First-principles data

Crystal & Symmetry & Case & Theory & Result \\
\hline
BaSrZrSnO$_6$ & F-43m & +3% [001] uniaxial strain, lateral dimensions fixed & PET-OMat-S (machine-learned potential) & E$_{strain}$ 10.05 meV per atom; uniaxial tensile stress (negative in compression) 6.992 GPa \\
TaRu$_{11}$ & R32 & - & PET-MAD-S 1.6 (machine-learned potential) & elastic stiffness coefficient c$_{44}$ 118.9 GPa \\
TaWMo$_2$ & P2/m & under biaxial strain of +1% in the (001) plane & r2SCAN & maximum first-shell Mo–neighbour separation r$_{max}$ 2.802 Å; out-of-plane strain ε$_⊥$ for the (001) orientation -0.902 % \\
δ′-dititanium nitride & - & under biaxial strain of +3% in the (001) plane & r²SCAN+rVV10 & density of electronic states g(E) within roughly 0.2 eV on either side of the Fermi level 0.515 states/eV per atom \\